Computed values

tetragonal F1 H5 Rb2 Sn1 (space group I4mm, no. 107) was studied in AM05, where its formation energy equals -0.6 eV per atom.
hexagonal La1 Pd1 Sb1 (space group P63/mmc, no. 194) was studied in PBEsol, where its formation energy equals -1.1 eV per atom.